{"formula": "amorphous InGaZnO_x (In/Ga/Zn molar ratio 3/1/2)", "case": "Zn atom (bonded to 4 O; 2.90 Å from the defect) at an O vacancy holding one H (charge +1; as H on metal; the missing O was bonded to 1 In, 1 Ga and 2 Zn; nearest metals Ga at 1.7 Å, In at 2.2 Å, Zn at 2.9 Å, Zn at 3.0 Å and Zn at 3.0 Å)", "xc": "DFT (r2SCAN)", "remark": "not checked against measurements; a learned potential made the glass; includes a lasting rearrangement of the glass; without the cell's charged background, about 0.2 eV higher per unit of positive charge; with the core hole its sign may differ", "Zn 1s binding energy shift in the initial-state approximation, relative to the Zn mean in the pristine film [eV]": 0.23, "initial-state zinc 1s core-electron binding energy minus that of the same atom without the defect [eV]": 0.08}
{"formula": "underdense amorphous InGaZnO4 of density 4.75 g/cm³", "case": "Zn atom (bonded to 4 O; 3.93 Å from the defect) at interstitial H (charge -1; as H on metal; nearest metals Ga at 1.6 Å, In at 2.6 Å, Zn at 2.7 Å, In at 3.4 Å and Ga at 3.6 Å)", "xc": "DFT (r2SCAN)", "remark": "not checked against measurements; a learned potential made the glass; usually not the lowest form at this charge; without the cell's charged background, about 0.2 eV higher per unit of positive charge; with the core hole its sign may differ", "Zn 1s binding energy shift in the initial-state approximation, relative to the Zn mean in the pristine film [eV]": -0.21, "initial-state zinc 1s core-electron binding energy minus that of the same atom without the defect [eV]": 0.09}
{"formula": "amorphous InGaZnO_x (In/Ga/Zn molar ratio 2/1/1)", "case": "Zn atom (neighbours O at 1.95, 2.00 and 2.01 Å; H at 1.65 Å; nearest metal Zn at 3.02 Å; 1.65 Å from the defect) at an O vacancy holding one H (charge -1; as H on metal; the missing O was bonded to 1 In, 1 Ga and 2 Zn; nearest metals In at 1.8 Å, Zn at 2.0 Å, Zn at 2.3 Å, Ga at 2.7 Å and Ga at 3.5 Å)", "xc": "DFT (r2SCAN)", "remark": "not checked against measurements; a learned potential made the glass; it may ionize in a larger cell; metals trap two of the electrons, and in HSE06 such forms are almost never as stable as charge +1; without the cell's charged background, about 0.2 eV higher per unit of positive charge; with the core hole its sign may differ", "Zn 1s binding energy shift in the initial-state approximation, relative to the Zn mean in the pristine film [eV]": 0.57, "initial-state zinc 1s core-electron binding energy minus that of the same atom without the defect [eV]": 0.51}
{"formula": "amorphous InGaZnO_x (In/Ga/Zn molar ratio 1/3/6)", "case": "Zn atom (bonded to 4 O; 3.68 Å from the defect) (the lower in shift of 2 such) at an O vacancy holding one H (charge -1; as H on metal; the missing O was bonded to 1 Ga and 3 Zn; nearest metals Zn at 1.4 Å, Zn at 1.4 Å, Zn at 1.6 Å, Zn at 3.4 Å and Zn at 3.4 Å)", "xc": "DFT (r2SCAN)", "remark": "not checked against measurements; a learned potential made the glass; metals trap two of the electrons, and in HSE06 such forms are almost never as stable as charge +1; without the cell's charged background, about 0.2 eV higher per unit of positive charge; with the core hole its sign may differ", "Zn 1s binding energy shift in the initial-state approximation, relative to the Zn mean in the pristine film [eV]": 0.01, "initial-state zinc 1s core-electron binding energy minus that of the same atom without the defect [eV]": 0.08}
{"formula": "amorphous oxide of In and Zn in the atomic ratio 1:3", "case": "Zn atom (neighbours O at 1.97, 1.99, 2.00 and 2.05 Å; nearest metal Zn at 2.96 Å; 3.71 Å from the defect) at an O vacancy (charge +2; the missing O was bonded to 3 In and 1 Zn; nearest metals Zn at 1.7 Å, In at 2.6 Å, In at 2.7 Å, In at 2.8 Å and Zn at 3.2 Å)", "xc": "DFT (r2SCAN)", "remark": "not checked against measurements; a learned potential made the glass; includes a lasting rearrangement of the glass; without the cell's charged background, about 0.2 eV higher per unit of positive charge; with the core hole its sign may differ", "Zn 1s binding energy shift in the initial-state approximation, relative to the Zn mean in the pristine film [eV]": 0.19, "initial-state zinc 1s core-electron binding energy minus that of the same atom without the defect [eV]": 0.33}
{"formula": "amorphous InGaZnO_x (In/Ga/Zn molar ratio 1/1/4)", "case": "Zn atom (bonded to 4 O; 2.86 Å from the defect) at an O vacancy holding one H (charge -1; as H on metal; the missing O was bonded to 4 Zn; nearest metals Zn at 1.5 Å, Zn at 1.7 Å, In at 2.1 Å, Zn at 2.7 Å and Zn at 3.3 Å)", "xc": "DFT (r2SCAN)", "remark": "not checked against measurements; a learned potential made the glass; it may ionize in a larger cell; metals trap two of the electrons, and in HSE06 such forms are almost never as stable as charge +1; without the cell's charged background, about 0.2 eV higher per unit of positive charge; with the core hole its sign may differ", "Zn 1s binding energy shift in the initial-state approximation, relative to the Zn mean in the pristine film [eV]": -0.09, "initial-state zinc 1s core-electron binding energy minus that of the same atom without the defect [eV]": -0.02}
{"formula": "amorphous InGaZnO_x (In/Ga/Zn molar ratio 1/1/2)", "case": "Zn atom (bonded to 4 O; 3.40 Å from the defect) at an O vacancy holding one H (charge +1; as H on metal; the missing O was bonded to 2 Ga and 1 Zn; nearest metals Ga at 1.8 Å, Ga at 2.1 Å, Ga at 3.2 Å, Zn at 3.4 Å and Zn at 3.4 Å)", "xc": "DFT (r2SCAN)", "remark": "not checked against measurements; a learned potential made the glass; includes a lasting rearrangement of the glass; without the cell's charged background, about 0.2 eV higher per unit of positive charge; with the core hole its sign may differ", "Zn 1s binding energy shift in the initial-state approximation, relative to the Zn mean in the pristine film [eV]": -0.14, "initial-state zinc 1s core-electron binding energy minus that of the same atom without the defect [eV]": 0.06}
{"formula": "amorphous InGaZnO_x (In/Ga/Zn molar ratio 1/3/2)", "case": "Zn atom (bonded to 5 O; 3.72 Å from the defect) at interstitial H (charge -1; as H on metal; nearest metals Zn at 1.6 Å, Ga at 1.8 Å, Zn at 2.8 Å, Zn at 2.9 Å and Ga at 2.9 Å)", "xc": "DFT (r2SCAN)", "remark": "not checked against measurements; a learned potential made the glass; usually not the lowest form at this charge; without the cell's charged background, about 0.2 eV higher per unit of positive charge; with the core hole its sign may differ", "Zn 1s binding energy shift in the initial-state approximation, relative to the Zn mean in the pristine film [eV]": -0.05, "initial-state zinc 1s core-electron binding energy minus that of the same atom without the defect [eV]": 0.10}
{"formula": "amorphous InGaZnO_x (In/Ga/Zn molar ratio 2/1/2)", "case": "Zn atom (bonded to 3 O; to 4 O without the defect; 2.68 Å from the defect) at interstitial H (charge -1; as a hydroxyl; nearest metals Ga at 2.5 Å, Ga at 2.6 Å, Zn at 2.7 Å, Zn at 2.7 Å and Zn at 3.0 Å)", "xc": "DFT (r2SCAN)", "remark": "not checked against measurements; a learned potential made the glass; it may ionize in a larger cell; metals trap two of the electrons, and in HSE06 such forms are almost never as stable as charge +1; includes a lasting rearrangement of the glass; without the cell's charged background, about 0.2 eV higher per unit of positive charge; with the core hole its sign may differ", "Zn 1s binding energy shift in the initial-state approximation, relative to the Zn mean in the pristine film [eV]": 0.43, "initial-state zinc 1s core-electron binding energy minus that of the same atom without the defect [eV]": 0.88}